Q: What does DFT-LDA give for A15 tungsten (remark: doubtful: the k-mesh, or the interpolation on it, may be too coarse)?
A: The D(E) averaged from about 0.2 eV below to about 0.2 eV above E$_F$ is 0.367 states/eV per atom.

Q: What does vdW-DF-C09 give for Pd$_6$CoAl$_2$ in Fmmm (+2% (001) biaxial strain)?
A: The D(E) averaged from about 0.2 eV below to about 0.2 eV above E$_F$ is 0.857 states/eV per atom, the near-E$_F$ spin polarization is -62.48 % and the highest spin moment of any atom is 1.688 μ_B.

Task: estimate the DFT (PBEsol) result for tetraindium triselenide in R-3m (remark: doubtful).
Answer: D(E) averaged from about 0.2 eV below to about 0.2 eV above E$_F$ 0.428 states/eV per atom

Task: estimate the r2SCAN+D4 result for SrAuAs in P-6m2 (at 0.5 GPa).
Answer: D(E) averaged from about 0.2 eV below to about 0.2 eV above E$_F$ 0.056 states/eV per atom

Q: What does DFT-LDA give for Ti3TeSe in Cmcm (remark: doubtful)?
A: The D(E) averaged from about 0.2 eV below to about 0.2 eV above E$_F$ is 0.699 states/eV per atom.

Task: estimate the r2SCAN+SOC result for Ti3Sn in Pm-3m (+0.8% biaxial strain in the (001) plane) (remark: doubtful: the average over energy may be far from the value at the Fermi level itself, and can even change the other way).
Answer: D(E) averaged from about 0.2 eV below to about 0.2 eV above E$_F$ 1.224 states/eV per atom

Task: estimate the PBEsol+SOC result for Y$_2$Pd$_3$ZnSi$_4$ in P-4m2.
Answer: D(E) averaged from about 0.2 eV below to about 0.2 eV above E$_F$ 0.309 states/eV per atom

Q: What does revTPSS give for VZrS$_2$Se$_2$ in P-3m1 (at 1 GPa) (remark: doubtful: the average over energy may be far from the value at the Fermi level itself, and can even change the other way)?
A: The D(E) averaged from about 0.2 eV below to about 0.2 eV above E$_F$ is 0.334 states/eV per atom and the near-E$_F$ spin polarization is 61.40 %.

Q: What does DFT (r2SCAN) give for RuNi$_2$AgCu$_4$ in R-3m?
A: The D(E) averaged from about 0.2 eV below to about 0.2 eV above E$_F$ is 0.644 states/eV per atom, the near-E$_F$ spin polarization is -59.96 % and the highest spin moment of any atom is 1.380 μ_B.

Task: estimate the DFT-LDA result for Mo$_3$Ru$_2$Cu$_3$ in R32.
Answer: D(E) averaged from about 0.2 eV below to about 0.2 eV above E$_F$ 0.663 states/eV per atom

Q: What does DFT (r2SCAN) give for LaIr$_2$Ga$_2$ in P4/nmm?
A: The D(E) averaged from about 0.2 eV below to about 0.2 eV above E$_F$ is 0.426 states/eV per atom.

Q: What does DFT (PBEsol) give for BaSrAu$_3$Pb$_4$As in Pmm2?
A: The D(E) averaged from about 0.2 eV below to about 0.2 eV above E$_F$ is 0.472 states/eV per atom.

Q: What does OFR2 give for Ni3In in Pm-3m?
A: The D(E) averaged from about 0.2 eV below to about 0.2 eV above E$_F$ is 0.852 states/eV per atom, the mean Fermi velocity ⟨v$_F$⟩ is 2.602 10⁵ m/s, the near-E$_F$ spin polarization is -58.78 % and the highest spin moment of any atom is 0.279 μ_B.

Q: What does DFT (PBEsol) give for rhodium in R-3m?
A: The D(E) averaged from about 0.2 eV below to about 0.2 eV above E$_F$ is 1.487 states/eV per atom and the mean Fermi velocity ⟨v$_F$⟩ is 4.104 10⁵ m/s.

Task: estimate the DFT (PBEsol) result for TiTa$_6$Nb$_2$ in P-3m1.
Answer: D(E) averaged from about 0.2 eV below to about 0.2 eV above E$_F$ 1.391 states/eV per atom

Task: estimate the LDA (VWN) result for Nb$_2$TiSiC$_4$ in P3m1.
Answer: D(E) averaged from about 0.2 eV below to about 0.2 eV above E$_F$ 0.492 states/eV per atom

Task: estimate the DFT (PBEsol) result for Zr5N4 in R-3m (at 10 GPa).
Answer: D(E) averaged from about 0.2 eV below to about 0.2 eV above E$_F$ 0.469 states/eV per atom

Q: What does mBEEF give for Sr$_2$RuPd$_3$Ga$_4$ in P-4m2?
A: The D(E) averaged from about 0.2 eV below to about 0.2 eV above E$_F$ is 0.411 states/eV per atom.

Q: What does DFT-LDA give for VTe$_3$ in Cmcm?
A: The D(E) averaged from about 0.2 eV below to about 0.2 eV above E$_F$ is 0.508 states/eV per atom.

Q: What does SG4 give for Nb4Ir3Pt in P2/m (at 7.5 GPa)?
A: The D(E) averaged from about 0.2 eV below to about 0.2 eV above E$_F$ is 0.776 states/eV per atom.

Task: estimate the LAK result for PtAgCuAl in Pmmm (+2.25% shear strain between [010] and [100]).
Answer: D(E) averaged from about 0.2 eV below to about 0.2 eV above E$_F$ 0.341 states/eV per atom and mean Fermi velocity ⟨v$_F$⟩ 7.723 10⁵ m/s

Task: estimate the BEEF-vdW result for UNiSb$_2$ in P4/nmm (remark: not the ground state).
Answer: D(E) averaged from about 0.2 eV below to about 0.2 eV above E$_F$ 1.300 states/eV per atom, near-E$_F$ spin polarization 58.28 % and highest spin moment of any atom 2.193 μ_B

Task: estimate the DFT (r2SCAN) result for Sr$_2$Ti$_2$As$_2$OF$_2$ in I4/mmm.
Answer: D(E) averaged from about 0.2 eV below to about 0.2 eV above E$_F$ 0.376 states/eV per atom

Q: What does DFT (r2SCAN) give for FeCo$_5$Zn$_2$ in I4/mmm?
A: The D(E) averaged from about 0.2 eV below to about 0.2 eV above E$_F$ is 0.556 states/eV per atom, the near-E$_F$ spin polarization is -46.06 % and the highest spin moment of any atom is 2.926 μ_B.

Task: estimate the HSE06+D3(BJ) result for Hf$_2$SnSe$_3$Te$_3$ in P3m1 (remark: doubtful: the average over energy may be far from the value at the Fermi level itself, and can even change the other way).
Answer: D(E) averaged from about 0.2 eV below to about 0.2 eV above E$_F$ 0.108 states/eV per atom

Q: What does optB86b-vdW give for Sr$_2$Pt$_3$AuGa$_4$ in P-4m2?
A: The D(E) averaged from about 0.2 eV below to about 0.2 eV above E$_F$ is 0.494 states/eV per atom.

Q: What does optB86b-vdW give for Ru$_3$Al$_2$Si in Cmmm?
A: The D(E) averaged from about 0.2 eV below to about 0.2 eV above E$_F$ is 0.586 states/eV per atom.

Q: What does r2SCAN+SOC give for Y2AuPd3 in P4mm (+1.5% uniaxial strain along [100], other dimensions held) (remark: doubtful)?
A: The D(E) averaged from about 0.2 eV below to about 0.2 eV above E$_F$ is 0.400 states/eV per atom.

Q: What does TASK give for Ag3Au3O4 in R-3m (+1.2% uniaxial strain along [0001])?
A: The D(E) averaged from about 0.2 eV below to about 0.2 eV above E$_F$ is 0.702 states/eV per atom.

Task: estimate the hybrid DFT (HSE06) result for Hf3C2N in P-3m1.
Answer: D(E) averaged from about 0.2 eV below to about 0.2 eV above E$_F$ 0.127 states/eV per atom, Voigt–Reuss–Hill shear modulus 204.1 GPa, modulus of elasticity (Hill average) 484.6 GPa, C$_{11}$ 532.0 GPa, C$_{12}$ 124.7 GPa and C$_{13}$ 122.5 GPa

Task: estimate the WC result for Ta3W3Mo2 in Immm.
Answer: D(E) averaged from about 0.2 eV below to about 0.2 eV above E$_F$ 0.477 states/eV per atom

Task: estimate the r2SCAN+SOC result for Ag$_9$Cu in Pmmm (remark: doubtful: the k-mesh, or the interpolation on it, may be too coarse).
Answer: D(E) averaged from about 0.2 eV below to about 0.2 eV above E$_F$ 0.242 states/eV per atom